Simulation summary

## ordered Ge0.5625Si0.4375 in Pm, No. 6, neutral Ge vacancy (V_{Ge}) (site 8 of 9), 32-site supercell
GFN1-xTB (tight binding) results
computed E_gap (HOMO-LUMO): 0.000 eV

## O3 W1 in P4/nmm, No. 129, Nb on the W site (Nb_{W}), 12.5% Nb doping
PBE results
computed E_gap (HOMO-LUMO): 0.000 eV

## Hf1 Se1 Te1, P on the Se site (P_{Se}) in a sheet, 1 out of 12
PBEsol results
computed E_gap (HOMO-LUMO): 0.000 eV

## Ge4 Se1 Sn1 Te4 in Cm, No. 8, neutral antisite Te on the Ge sublattice (Te_{Ge}) (site 3 of 4), 30-site supercell
HSE06 results
computed E_gap (HOMO-LUMO): 0.000 eV